| compound | symmetry | method | remark | ω_max(Γ) [cm⁻¹] |
|---|---|---|---|---|
| BiCl6Li2Tl | R-3, No. 148 | SevenNet-0 (machine-learned potential) | without LO-TO splitting | 250 |
| Fe2Co2Al7 | C2/m | MACE-MPA-0 (machine-learned potential) | without LO-TO splitting | 438 |